FeAl2 (Fddd), at 600 K by DFT-r2SCAN → phonon thermal conductivity in the a direction inside one 100 nm grain 6.3 W/(m·K), lattice thermal conductivity along the b axis within a single 100 nm grain 6.0 W/(m·K), c-axis κph within one 100 nm crystallite 6.7 W/(m·K)
SmNaTe2 (No. 166) by DFT-r2SCAN → large-polaron binding energy for holes 31 meV, electron Fröhlich polaron binding energy 30 meV